Relaxed structures from a DFT study of Be on Al's site at the threading mixed (a+c) dislocation in AlN (P63mc)

They can include metastable forms and reference structures, such as a clean host or a free molecule. Learned potentials proposed many of the starting structures, and made any amorphous part.

The defect in the dipole's cell (Al335BeN336, net moment 1 μB), relaxed in r2SCAN:
672
Lattice="18.421 -18.8895 1.8583 18.7425 18.8895 -2.6399 0 0 9.9566" pbc="T T T"
N 22.892 11.659 -1.544
N 16.687 11.781 -1.457
Al 27.487 7.235 -1.408
N 19.826 11.705 -1.419
Al 25.936 9.855 -1.269
N 21.561 14.38 -1.274
N 15.295 14.614 -1.272
Al 13.5 9.958 -1.164
N 18.483 14.429 -1.233
Al 24.434 7.209 -1.08
Al 26.071 4.577 -1.044
Al 15.112 7.214 -1.004
Al 22.873 9.875 -0.999
Al 24.46 12.523 -1.018
N 20.398 17.103 -0.961
Al 18.257 7.226 -0.886
Al 21.366 7.206 -0.911
Al 16.646 9.947 -0.941
Al 19.784 9.902 -0.889
Al 15.126 12.74 -0.906
N 17.329 17.175 -0.932
Al 27.902 2.022 -0.766
Al 16.836 4.521 -0.8
Al 19.958 4.524 -0.771
Al 23.037 4.522 -0.843
Al 18.297 12.613 -0.783
Al 21.405 12.574 -0.818
Al 24.849 1.852 -0.676
Al 34.487 0.972 -0.618
Al 31.414 1.217 -0.635
Al 18.682 1.822 -0.581
Al 21.769 1.822 -0.605
Al 20.08 15.29 -0.563
Al 16.995 15.354 -0.57
Al 29.57 -0.507 -0.501
Al 23.578 -0.875 -0.39
Al 26.641 -0.797 -0.397
N 31.872 4.67 -0.299
Al 18.919 18.018 -0.249
Al 9.442 0.454 -0.071
Al 33.412 3.695 -0.079
Al 28.471 -3.432 0.033
N 7.097 4.415 -0.015
Al 6.553 0.778 0.058
Al 3.496 0.868 0.071
Al 13.179 -3.683 0.235
N 28.982 4.641 0.329
N 8.838 7.102 0.296
Al 5.432 3.538 0.391
N 10.41 9.924 0.441
Al 30.314 -6.196 0.517
N 10.377 4.273 0.476
N 27.439 7.25 0.471
N 8.718 -4.669 0.634
Al 8.623 3.434 0.601
N 11.968 7.122 0.646
N 25.898 9.881 0.615
Al 11.768 -6.376 0.71
Al 30.551 3.872 0.734
Al 7.197 6.208 0.698
N 7.171 -7.277 0.792
N 26.057 4.557 0.836
N 24.415 7.211 0.807
N 13.525 9.956 0.754
Al 29.017 6.399 0.887
N 15.128 7.2 0.91
N 22.851 9.89 0.893
N 24.413 12.561 0.869
Al 10.256 -9.023 0.977
Al 10.273 -3.88 1
N 32.707 -1.577 1.019
N 13.681 4.415 0.961
N 23.047 4.508 1.05
Al 10.366 6.127 1.036
N 18.269 7.215 1.018
N 21.366 7.203 0.985
Al 27.471 9.006 1.041
N 16.665 9.936 0.967
N 19.78 9.909 1.011
N 15.17 12.691 0.996
N 27.953 1.948 1.119
N 16.857 4.5 1.108
N 19.976 4.509 1.13
N 18.292 12.628 1.121
N 21.375 12.599 1.079
Al 8.744 -6.417 1.204
N 5.822 -4.575 1.169
N 24.878 1.823 1.224
Al 11.943 8.979 1.183
N 34.515 1.056 1.288
N 31.441 1.37 1.256
N 12.504 1.613 1.328
N 15.609 1.765 1.312
N 18.705 1.803 1.322
N 21.794 1.803 1.296
Al 25.983 6.344 1.309
Al 13.542 11.787 1.348
N 20.032 15.325 1.338
N 16.952 15.372 1.337
N 29.57 -0.531 1.366
Al 27.626 3.738 1.391
Al 13.559 6.263 1.414
Al 24.408 8.985 1.372
Be 32.783 -3.147 1.482
N 7.796 -1.97 1.5
N 20.524 -0.906 1.528
N 23.605 -0.899 1.51
N 26.669 -0.834 1.496
Al 12.165 3.441 1.539
Al 22.928 6.307 1.545
Al 15.08 9.029 1.458
Al 22.911 11.653 1.544
N 4.73 -1.835 1.611
N 11.321 -1.331 1.633
N 14.354 -0.995 1.634
N 17.44 -0.917 1.567
Al 24.618 3.632 1.641
Al 16.715 6.32 1.596
Al 19.839 6.315 1.635
Al 18.221 9.019 1.585
Al 21.332 8.992 1.556
Al 16.699 11.733 1.607
N 18.871 18.058 1.649
N 22.324 -14.388 1.715
N 19.206 -14.34 1.736
Al 7.384 -3.751 1.73
N 22.339 -3.617 1.725
Al 34.302 -0.763 1.659
Al 15.324 3.586 1.715
Al 19.831 11.69 1.658
Al 15.321 14.463 1.746
N 19.242 -3.614 1.751
N 25.468 -3.589 1.781
Al 31.335 -0.543 1.791
N 9.416 0.486 1.791
Al 18.453 3.617 1.774
Al 21.551 3.613 1.751
N 33.387 3.784 1.793
Al 18.465 14.397 1.85
Al 21.55 14.357 1.811
N 16.15 -14.276 1.896
N 20.932 -11.687 1.874
N 24.08 -11.735 1.928
N 22.549 -9.02 1.929
N 20.938 -6.317 1.87
N 24.063 -6.32 1.9
N 16.174 -3.634 1.863
N 28.654 -3.444 1.92
N 6.563 0.818 1.948
Al 23.378 0.919 1.934
Al 26.485 0.998 1.876
Al 29.601 1.377 1.93
Al 18.839 -17.98 1.964
N 17.834 -11.647 1.977
N 19.429 -8.992 1.958
N 25.695 -9.025 2.044
N 17.842 -6.309 1.96
Al 4.396 -3.644 1.986
Al 14.131 0.836 2.009
N 3.517 0.898 1.97
Al 17.2 0.9 1.989
Al 20.285 0.908 1.971
N 16.342 -8.981 2.132
N 27.22 -6.255 2.061
N 13.154 -3.759 2.102
Al 33.044 2.001 2.059
Al 17.305 17.127 2.148
Al 20.374 17.075 2.118
Al 20.732 -15.297 2.222
N 14.779 -6.342 2.185
Al 19.018 -1.801 2.205
Al 22.102 -1.799 2.177
Al 25.197 -1.759 2.183
Al 28.303 -1.622 2.183
Al 11.176 0.523 2.177
Al 17.662 -15.262 2.308
N 14.768 -11.611 2.251
Al 15.949 -1.823 2.281
Al 9.488 -1.486 2.334
Al 6.346 -1.018 2.283
Al 3.248 -0.923 2.345
N 5.455 3.573 2.298
Al 22.474 -12.617 2.425
N 30.429 -6.102 2.435
Al 20.812 -4.507 2.371
Al 23.93 -4.496 2.387
Al 12.901 -1.969 2.395
Al 19.373 -12.582 2.456
Al 20.983 -9.903 2.51
Al 24.105 -9.929 2.548
N 13.268 -8.975 2.45
Al 19.404 -7.2 2.522
Al 22.506 -7.211 2.486
Al 17.74 -4.506 2.451
Al 27.125 -4.405 2.508
N 8.639 3.439 2.493
N 30.415 3.711 2.504
Al 16.318 -12.54 2.648
Al 17.9 -9.881 2.62
Al 25.648 -7.191 2.579
N 11.717 -6.345 2.588
N 7.224 6.225 2.607
N 11.728 -11.601 2.669
Al 27.247 -9.943 2.738
Al 16.345 -7.204 2.692
Al 14.72 -4.552 2.653
Al 8.195 1.595 2.651
Al 5.114 1.743 2.661
Al 2.034 1.804 2.671
Al 28.802 -7.105 2.833
N 10.148 -3.662 2.771
Al 31.96 4.607 2.815
N 28.957 6.364 2.768
Al 14.84 -9.858 2.882
N 10.207 -8.998 2.858
N 27.424 8.981 2.925
Al 13.297 -12.489 3.041
Al 13.298 -7.211 3.011
N 32.298 -3.374 3.042
Al 7.101 4.375 3.048
N 10.421 6.127 2.959
N 8.69 -6.364 3.082
Al 11.706 -4.556 3.104
Al 30.585 -4.272 3.053
N 11.978 8.963 3.1
N 25.93 6.311 3.196
Al 11.79 -9.857 3.267
N 27.525 3.664 3.257
N 13.587 6.246 3.324
N 24.371 8.968 3.261
N 13.561 11.788 3.259
N 12.145 3.452 3.431
Al 29.087 4.62 3.443
N 22.889 6.282 3.439
Al 8.807 7.086 3.355
N 15.098 9.024 3.369
N 22.893 11.659 3.434
Al 10.264 -7.251 3.451
N 34.256 -0.746 3.549
N 24.554 3.59 3.533
N 16.712 6.305 3.502
N 19.815 6.298 3.535
N 18.219 9.018 3.489
N 21.313 8.986 3.452
Al 10.377 9.904 3.497
N 16.71 11.75 3.518
N 7.285 -3.665 3.596
N 15.303 3.564 3.622
Al 10.419 4.297 3.56
Al 27.486 7.236 3.57
N 19.832 11.702 3.558
N 31.31 -0.543 3.664
N 18.419 3.591 3.678
N 21.504 3.581 3.65
Al 11.95 7.128 3.706
Al 25.936 9.856 3.709
N 21.56 14.379 3.706
N 15.332 14.504 3.658
Al 8.838 -4.627 3.751
N 23.331 0.88 3.835
N 26.438 0.948 3.78
N 29.552 1.318 3.824
Al 13.501 9.946 3.82
N 18.477 14.422 3.754
N 18.862 -17.941 3.866
Al 7.22 -7.259 3.889
N 4.33 -3.598 3.878
N 14.104 0.8 3.904
N 17.165 0.866 3.888
N 20.243 0.874 3.872
N 33.032 2.046 3.942
Al 26.07 4.577 3.934
Al 24.434 7.209 3.898
Al 32.667 -1.649 4.02
Al 13.657 4.456 4.022
Al 15.113 7.209 3.976
Al 16.656 9.928 4.042
Al 22.874 9.875 3.979
Al 24.46 12.523 3.961
N 20.393 17.1 4.02
N 20.75 -15.268 4.124
N 18.978 -1.835 4.104
N 22.065 -1.832 4.077
N 25.165 -1.799 4.085
N 28.264 -1.693 4.084
N 11.157 0.553 4.052
Al 23.038 4.521 4.135
Al 18.26 7.22 4.094
Al 21.367 7.205 4.068
Al 19.786 9.899 4.09
Al 15.146 12.662 4.066
N 17.312 17.152 4.051
N 17.671 -15.221 4.203
N 15.908 -1.863 4.178
N 9.431 -1.381 4.236
N 6.289 -0.964 4.185
N 3.194 -0.877 4.245
Al 27.903 2.023 4.214
Al 16.836 4.519 4.178
Al 19.959 4.522 4.208
Al 18.303 12.604 4.198
Al 21.406 12.573 4.162
N 22.486 -12.594 4.328
Al 5.837 -4.598 4.266
N 17.698 -4.534 4.345
N 20.782 -4.529 4.271
N 23.912 -4.52 4.292
N 12.882 -2.024 4.274
Al 31.42 1.224 4.347
Al 24.852 1.849 4.302
N 19.373 -12.56 4.352
N 20.977 -9.895 4.41
N 19.379 -7.208 4.418
N 22.496 -7.219 4.389
N 27.106 -4.448 4.423
Al 34.503 0.986 4.371
Al 12.505 1.678 4.398
Al 15.593 1.795 4.387
Al 18.683 1.822 4.397
Al 21.771 1.82 4.373
Al 16.967 15.332 4.417
Al 20.073 15.287 4.417
N 16.301 -12.513 4.534
N 17.879 -9.872 4.512
N 24.115 -9.925 4.456
N 25.654 -7.208 4.492
N 14.658 -4.588 4.537
Al 29.59 -0.504 4.478
N 8.144 1.659 4.542
Al 17.38 -17.029 4.595
N 16.302 -7.216 4.581
Al 7.744 -2.044 4.599
Al 17.424 -0.893 4.644
Al 20.505 -0.889 4.605
Al 23.588 -0.878 4.588
Al 26.663 -0.806 4.58
N 1.99 1.846 4.571
N 5.073 1.79 4.56
N 27.272 -9.958 4.653
N 28.826 -7.146 4.74
Al 4.7 -1.868 4.689
Al 11.292 -1.212 4.728
Al 14.341 -0.952 4.71
N 31.876 4.679 4.681
Al 18.907 18.01 4.727
Al 19.247 -14.37 4.818
Al 22.346 -14.416 4.789
N 14.802 -9.862 4.768
Al 19.23 -3.596 4.829
Al 22.321 -3.599 4.798
Al 25.448 -3.565 4.841
N 13.251 -12.502 4.92
N 13.24 -7.237 4.895
Al 20.931 -6.304 4.948
N 30.378 -4.302 4.929
Al 16.174 -3.608 4.948
Al 9.443 0.453 4.907
Al 33.414 3.702 4.899
Al 16.212 -14.31 4.989
Al 20.947 -11.699 4.952
Al 24.075 -11.748 4.996
Al 19.441 -8.99 5.039
Al 22.543 -9.017 5.003
Al 17.849 -6.296 5.043
Al 24.045 -6.306 4.973
N 11.621 -4.635 4.972
Al 28.638 -3.464 5.028
Al 6.555 0.778 5.036
N 7.097 4.413 4.963
Al 17.871 -11.659 5.063
N 11.742 -9.879 5.149
Al 25.673 -9.027 5.11
Al 27.187 -6.249 5.13
Al 3.499 0.868 5.05
Al 16.37 -8.979 5.221
Al 13.18 -3.683 5.213
Al 14.824 -11.631 5.344
N 10.206 -7.281 5.331
Al 14.8 -6.322 5.279
N 28.972 4.65 5.304
N 8.834 7.095 5.272
Al 5.432 3.537 5.369
N 10.398 9.901 5.412
Al 13.312 -8.987 5.545
Al 30.355 -6.16 5.46
N 10.377 4.271 5.454
N 27.436 7.253 5.45
N 8.719 -4.669 5.612
Al 8.623 3.433 5.579
N 11.967 7.118 5.624
N 25.896 9.883 5.594
Al 11.768 -6.375 5.688
Al 30.544 3.897 5.703
Al 7.195 6.205 5.675
N 13.519 9.952 5.738
Al 11.787 -11.626 5.768
N 7.171 -7.276 5.77
N 26.055 4.557 5.815
N 24.414 7.211 5.785
N 24.41 12.562 5.848
N 32.656 -1.595 5.935
N 13.681 4.414 5.94
Al 29.014 6.406 5.867
N 15.127 7.2 5.889
N 16.661 9.939 5.949
N 22.849 9.891 5.872
Al 10.256 -9.022 5.956
Al 10.273 -3.879 5.979
N 23.047 4.508 6.028
Al 10.365 6.124 6.014
N 18.268 7.217 5.998
N 21.365 7.204 5.964
Al 27.47 9.009 6.02
N 19.778 9.91 5.989
N 15.144 12.692 5.979
N 5.821 -4.575 6.148
Al 32.292 -3.401 6.14
N 27.951 1.947 6.099
N 16.857 4.5 6.087
N 19.976 4.51 6.108
N 18.282 12.626 6.099
N 21.371 12.6 6.058
Al 8.744 -6.417 6.182
N 31.447 1.34 6.245
N 24.877 1.822 6.202
Al 11.937 8.974 6.162
N 34.51 1.025 6.276
N 12.504 1.613 6.306
N 15.609 1.765 6.291
N 18.705 1.804 6.3
N 21.794 1.803 6.274
Al 25.982 6.345 6.287
Al 13.504 11.797 6.322
N 20.014 15.323 6.316
N 16.891 15.356 6.318
N 29.568 -0.552 6.352
Al 27.624 3.739 6.371
Al 13.559 6.262 6.392
Al 15.075 9.032 6.436
Al 24.407 8.986 6.351
N 17.336 -16.99 6.494
N 7.796 -1.97 6.479
N 17.44 -0.917 6.545
N 20.523 -0.906 6.506
N 23.603 -0.899 6.487
N 26.665 -0.839 6.474
Al 12.164 3.441 6.517
Al 22.928 6.307 6.523
Al 21.33 8.993 6.535
Al 22.908 11.654 6.523
N 4.728 -1.836 6.59
N 11.321 -1.332 6.611
N 14.354 -0.995 6.612
Al 34.269 -0.806 6.636
Al 24.617 3.632 6.619
Al 16.715 6.321 6.575
Al 19.838 6.317 6.613
Al 18.217 9.023 6.565
Al 16.68 11.745 6.591
Al 19.824 11.692 6.638
N 18.853 18.052 6.623
N 22.325 -14.388 6.693
N 19.208 -14.338 6.715
Al 7.383 -3.75 6.709
N 19.241 -3.613 6.728
N 22.335 -3.617 6.701
N 25.457 -3.592 6.747
Al 15.324 3.586 6.694
Al 21.55 3.613 6.729
N 20.936 -6.317 6.848
N 16.174 -3.634 6.841
Al 31.327 -0.544 6.792
N 9.416 0.485 6.769
Al 18.452 3.617 6.752
N 33.389 3.774 6.769
Al 18.435 14.397 6.821
Al 21.54 14.359 6.788
Al 15.218 14.481 6.756
Al 18.846 -17.976 6.944
N 16.153 -14.271 6.875
N 20.932 -11.687 6.852
N 24.079 -11.738 6.905
N 19.429 -8.992 6.936
N 22.547 -9.021 6.907
N 17.842 -6.308 6.938
N 24.059 -6.322 6.879
N 28.625 -3.484 6.929
N 6.563 0.818 6.926
N 3.516 0.896 6.948
Al 20.285 0.908 6.949
Al 23.377 0.919 6.911
Al 26.482 0.995 6.853
Al 29.599 1.379 6.902
N 17.835 -11.645 6.955
N 25.69 -9.032 7.021
N 27.205 -6.271 7.041
Al 4.394 -3.644 6.965
Al 14.13 0.836 6.987
Al 17.2 0.9 6.967
Al 33.045 1.99 7.033
N 16.343 -8.98 7.11
N 13.154 -3.759 7.08
Al 17.279 17.122 7.121
Al 20.362 17.074 7.094
Al 20.733 -15.296 7.201
N 14.77 -11.608 7.229
N 14.779 -6.342 7.163
Al 19.017 -1.801 7.183
Al 22.099 -1.798 7.153
Al 25.188 -1.762 7.157
Al 28.281 -1.634 7.155
Al 11.176 0.523 7.155
Al 17.665 -15.257 7.288
Al 20.809 -4.506 7.348
Al 15.948 -1.823 7.26
Al 9.487 -1.486 7.312
Al 6.345 -1.018 7.261
Al 3.244 -0.924 7.324
N 5.454 3.572 7.277
Al 19.374 -12.581 7.434
Al 22.473 -12.618 7.404
N 13.268 -8.974 7.428
N 30.38 -6.191 7.357
Al 17.739 -4.506 7.429
Al 23.918 -4.498 7.359
Al 12.901 -1.969 7.373
Al 20.982 -9.903 7.488
Al 24.102 -9.933 7.526
Al 19.403 -7.2 7.5
Al 22.502 -7.213 7.464
Al 27.065 -4.423 7.478
N 8.639 3.438 7.471
N 30.414 3.702 7.469
Al 16.319 -12.538 7.626
N 11.727 -11.599 7.648
Al 17.9 -9.88 7.599
Al 25.637 -7.202 7.558
N 11.717 -6.344 7.567
Al 14.719 -4.552 7.631
Al 8.195 1.594 7.629
Al 5.113 1.742 7.64
Al 2.031 1.801 7.65
N 7.222 6.223 7.585
Al 27.241 -9.955 7.714
Al 16.345 -7.203 7.671
N 10.147 -3.662 7.75
N 28.958 6.36 7.747
N 10.206 -8.997 7.837
Al 28.784 -7.143 7.798
Al 30.271 -4.328 7.807
Al 31.961 4.597 7.792
Al 14.841 -9.856 7.86
N 10.42 6.126 7.937
N 27.424 8.981 7.904
Al 13.298 -12.482 8.021
Al 13.297 -7.21 7.99
N 32.072 -3.481 8.01
Al 7.1 4.374 8.026
N 8.689 -6.363 8.061
Al 11.706 -4.556 8.082
N 11.974 8.963 8.08
Al 11.789 -9.855 8.245
N 27.527 3.665 8.237
N 25.93 6.311 8.174
N 24.37 8.968 8.24
N 13.533 11.816 8.243
N 13.587 6.248 8.303
Al 8.805 7.082 8.335
N 15.093 9.032 8.346
Al 10.263 -7.249 8.43
N 12.145 3.452 8.409
Al 29.092 4.615 8.424
N 22.888 6.283 8.418
N 21.31 8.987 8.431
N 34.203 -0.787 8.527
N 24.553 3.592 8.511
Al 10.42 4.297 8.539
N 16.71 6.308 8.48
N 19.813 6.301 8.514
N 18.213 9.027 8.468
Al 10.368 9.89 8.483
N 7.283 -3.665 8.575
N 15.303 3.565 8.6
N 21.503 3.582 8.629
Al 8.836 -4.626 8.73
N 31.3 -0.572 8.671
N 18.419 3.592 8.656
Al 11.95 7.128 8.685
N 18.86 -17.948 8.844
N 23.327 0.882 8.813
N 26.432 0.951 8.756
N 29.547 1.308 8.791
Al 7.218 -7.258 8.868
N 4.323 -3.598 8.856
N 14.104 0.801 8.882
N 17.164 0.866 8.866
N 20.241 0.875 8.851
N 33.025 2.039 8.913
N 11.157 0.554 9.03
Al 13.657 4.457 9
N 20.749 -15.27 9.103
N 18.975 -1.835 9.082
N 22.058 -1.832 9.055
N 25.149 -1.798 9.06
N 28.233 -1.689 9.054
Al 32.617 -1.711 9.092
N 17.669 -15.228 9.183
Al 5.833 -4.597 9.245
N 20.773 -4.53 9.248
N 15.906 -1.863 9.156
N 9.429 -1.38 9.214
N 6.286 -0.964 9.164
N 3.187 -0.878 9.223
N 19.372 -12.562 9.331
N 22.485 -12.596 9.306
N 17.694 -4.535 9.323
N 23.884 -4.523 9.267
N 12.881 -2.023 9.252
N 20.975 -9.896 9.388
N 24.111 -9.928 9.434
N 19.377 -7.21 9.396
N 22.49 -7.222 9.368
N 27.006 -4.46 9.388
Al 12.505 1.678 9.376
Al 15.592 1.796 9.365
N 16.301 -12.516 9.513
N 17.878 -9.874 9.491
N 25.641 -7.217 9.471
N 14.657 -4.588 9.516
N 8.143 1.659 9.52
N 1.985 1.844 9.549
N 5.071 1.79 9.539
Al 17.375 -17.04 9.573
N 27.266 -9.966 9.631
N 16.301 -7.218 9.56
N 29.915 -4.554 9.605
Al 7.742 -2.043 9.577
Al 17.422 -0.893 9.622
Al 20.501 -0.887 9.584
N 14.801 -9.865 9.746
N 28.797 -7.177 9.722
Al 4.695 -1.867 9.667
Al 11.291 -1.212 9.706
Al 14.34 -0.952 9.688
Al 19.245 -14.373 9.797
Al 22.345 -14.418 9.768
Al 19.225 -3.596 9.808
Al 22.306 -3.598 9.778
Al 25.397 -3.562 9.83
N 13.252 -12.507 9.899
Al 20.946 -11.7 9.931
N 13.24 -7.238 9.874
Al 20.927 -6.305 9.926
Al 16.172 -3.608 9.927
Al 16.212 -14.314 9.967
Al 24.074 -11.75 9.975
Al 17.87 -11.661 10.042
Al 19.44 -8.991 10.018
Al 22.541 -9.019 9.982
Al 17.847 -6.296 10.022
Al 24.037 -6.308 9.951
N 11.621 -4.636 9.951
N 11.742 -9.881 10.127
Al 25.669 -9.032 10.089
Al 27.167 -6.252 10.107
Al 16.37 -8.98 10.2
Al 14.824 -11.634 10.323
N 10.206 -7.281 10.309
Al 14.8 -6.322 10.258
Al 13.312 -8.988 10.523
Al 11.788 -11.629 10.747
N 17.326 -17 11.469
